AlBP2 [P3m1] by PBE+D3(BJ) → density 2.955 g/cm³, mean distance to the nearest neighbour 2.116 Å, lattice constant a 3.264 Å, lattice constant c 18.22 Å, mean distance from the P site to its 3 nearest neighbours 2.173 Å
Tl₂Ga₂SeTe₃ [Cmmm] by DFT-PBEsol → density 7.347 g/cm³, mean distance to the nearest neighbour 2.759 Å, lattice constant a 11.61 Å, lattice constant b 11.78 Å, lattice constant c 6.678 Å
PbCdSSe [Pmm2] by DFT-PBEsol → density 5.713 g/cm³, mean distance to the nearest neighbour 2.646 Å, lattice constant a 4.307 Å, lattice constant b 4.525 Å, lattice constant c 6.423 Å, mean distance from the Pb site to its 4 nearest neighbours 2.869 Å
FePd₃ [P4/mmm] by DFT-PBEsol (remark: not the ground state) → density 11.21 g/cm³, mean distance to the nearest neighbour 2.632 Å, lattice constant a 2.708 Å, lattice constant c 7.582 Å, mean distance from the Pd site to its 12 nearest neighbours 2.719 Å
Ba₂FeSnO₆ [Cmmm] by DFT-PBEsol → density 6.880 g/cm³, mean distance to the nearest neighbour 2.116 Å, lattice constant a 8.154 Å, lattice constant b 15.96 Å, lattice constant c 4.045 Å, shortest distance from Sn to another atom 2.022 Å
cubic BZO [Pm3̄m], biaxially strained by -0.8% in the (110) plane by DFT-PBE → density 6.107 g/cm³, mean distance to the nearest neighbour 2.281 Å, shortest distance from Ba to its first shell of neighbours 2.971 Å, longest distance from Ba to its first shell of neighbours 3.011 Å, strain normal to the (110) plane 0.535 %; vs measured: unstrained BaZrO3 (cubic, Pm-3m): density = 6.26 g/cm³ (theoretical density)
AuGaNBr [R3m] by DFT-r2SCAN → density 8.370 g/cm³, mean distance to the nearest neighbour 2.354 Å, lattice constant a 3.266 Å, mean distance from the Br site to its 6 nearest neighbours 3.044 Å
WTiS2Te2 [P3m1] by PBE+D3(BJ) → density 7.213 g/cm³, mean distance to the nearest neighbour 2.526 Å, lattice constant a 3.381 Å, lattice constant c 12.81 Å, mean distance from the Ti site to its 3 nearest neighbours 2.387 Å
Ta₄NbMoC₂N₄ [P3m1] by DFT-PBE → density 12.52 g/cm³, mean distance to the nearest neighbour 2.217 Å, lattice constant a 2.966 Å, lattice constant c 17.29 Å, mean distance from the Mo site to its 6 nearest neighbours 2.199 Å
cubic diamond (carbon), biaxially strained by -2% in the (001) plane by DFT-PBEsol → density 3.673 g/cm³, mean distance to the nearest neighbour 1.522 Å, shortest distance from C to its first shell of neighbours 1.522 Å, longest distance from C to its first shell of neighbours 1.522 Å, strain normal to the (001) plane 0.538 %; vs measured: unstrained C (diamond (bort), Fd-3m): density = 3.5 g/cm³
MoReS₄ [P6̄m2] by PBE+D3(BJ) → density 6.704 g/cm³, mean distance to the nearest neighbour 2.398 Å, lattice constant a 3.136 Å, lattice constant c 11.94 Å, mean distance from the S site to its 3 nearest neighbours 2.398 Å
cubic perovskite potassium niobium oxide by DFT-PBEsol → density 4.719 g/cm³, mean distance to the nearest neighbour 2.158 Å, lattice constant a 3.986 Å, mean distance from the K site to its 3 nearest neighbours 2.819 Å; vs measured: density = 4.634 g/cm³ (cubic perovskite, calculated from crystal structure), a = 4.007 Å (cubic perovskite)